Experiment gives In2Te3 (F-43m) a cohesive energy of 2.72 eV per atom (heats of formation). Experiment gives In2Te3 (α, F-43m) a density of 5.79 g/cm³ (300 K). At the r²SCAN+rVV10 level, Bi2Te3-type In$_2$Te$_3$ (space group R$\bar{3}$m, no. 166) shows a ρ of 6.57 g/cc, an E$_{compound}$ − E$_{competing}$ phases of 50 meV per atom, a cohesion energy of 2.93 eV per atom and a DOS(E$_F$) of 0.22 per eV per atom.
At the HSE06 level, TiSi2O6 (space group C2/c) shows a V/N of 11.7 A^3/atom.
According to r²SCAN+U, Cu$_2$Sr$_5$O$_8$ (space group I4/mmm, no. 139) has a compression modulus of 106 GPa.
At the r²SCAN+rVV10 level, the Sn$_2$Mg$_2$AsP$_3$ (11$\bar{1}$) surface (space group C2, no. 5) (remark: about 0.7 eV less on a face of like energy) shows a semi-local DFT electron affinity (EA) of 3.97 eV and an ionisation energy I at the semilocal level of 5.54 eV.